Computed values

According to HSE06 on r2SCAN geometries, a Ga atom (neighbours O at 1.83, 1.83, 1.86 and 1.87 Å; nearest metal In at 2.97 Å; 3.98 Å from the defect) at an O vacancy holding one H (charge 0; as H on metal; the missing O was bonded to 1 In and 2 Ga; nearest metals Ga at 1.7 Å, In at 2.2 Å, Ga at 2.9 Å, Ga at 3.2 Å and Ga at 3.6 Å) in amorphous In-Ga-Zn oxide (In:Ga:Zn = 1:4:1) (remark: a learned potential made the glass; it may ionize in a larger cell; this form is never the stable one in HSE06) has a spin-up minus spin-down s-electron count in the atomic PAW sphere of 0.006 electrons, a p-electron spin moment of the atom within its PAW sphere of 0.004 electrons and a spin-up minus spin-down d occupation in the atom's PAW sphere of 0.000 electrons.

At the HSE06 on r2SCAN geometries level, an In atom (neighbours O at 2.09, 2.12, 2.14 and 2.20 Å; nearest metal Zn at 3.14 Å; 1.98 Å from the defect) at an O vacancy holding one H (charge 0; as H on metal; the missing O was bonded to 2 In and 1 Zn; nearest metals In at 2.0 Å, In at 2.0 Å, Zn at 2.2 Å, Ga at 2.9 Å and Ga at 3.0 Å) in amorphous form of InGaZnO4 (remark: a learned potential made the glass; it may ionize in a larger cell; this form is never the stable one in HSE06) shows a spin-up minus spin-down s-electron count in the atomic PAW sphere of 0.051 electrons, a p-electron spin moment of the atom within its PAW sphere of 0.032 electrons and a spin-up minus spin-down d occupation in the atom's PAW sphere of 0.013 electrons.